Calculated properties

1. tetragonal (P42/nmc) Hf0.5Zr0.5O2 with Gd on 12.5% of the cation sites and compensating vacancies on 3.12% of the O sites, clamped to the polar phase's (111) plane at -2% biaxial strain, in its own lowest orientation, one quasi-random Hf14Zr14Gd4O62 cell: DFT-PBEsol (remark: the same calculation in r2SCAN+rVV10 missed its lab check; the tetragonal cell is distorted, and is tetragonal only on average; nearer to cubic than to tetragonal) energy relative to the polar o-phase (Pca2_1) film -36.0 meV per formula unit
2. monoclinic Hf0.5Zr0.5O2, space group P21/c, doped with lutetium (6.25% of cation sites) and containing 1.56% compensating oxygen vacancies, Hf15Zr15Lu2O63 SQS supercell, one configuration, matched to the polar phase's (111) plane at +2% biaxial strain, own lowest-energy orientation: DFT-PBEsol (remark: not checked against measurements) energy relative to the polar o-phase (Pca2_1) film -13.7 meV per formula unit
3. HfO2:Y (Pca2₁, 6.25% cation-site substitution, 1.56% of O sites vacant for charge balance), Hf30Y2O63 SQS supercell, one configuration, matched to the polar phase's (001) plane at -2% biaxial strain, own lowest-energy orientation: DFT-PBEsol (remark: not checked against measurements) energy relative to the polar o-phase (Pca2_1) film -23.8 meV per formula unit
4. antipolar orthorhombic (Pbca) HfO2 with Ca on 6.25% of the cation sites and compensating vacancies on 3.12% of the O sites, clamped to the polar phase's (001) plane at -2% biaxial strain, in its own lowest orientation, one quasi-random Hf30Ca2O62 cell: HSE06 on r2SCAN+rVV10 geometries (remark: not checked against measurements) energy relative to the polar o-phase (Pca2_1) film -55.9 meV per formula unit